According to DFT-r2SCAN, Mn<sub>2</sub>Sr<sub>2</sub>OTe<sub>2</sub>F<sub>2</sub> in I4/mmm (remark: without LO-TO splitting) has a highest optical phonon frequency at Γ of 350 cm⁻¹.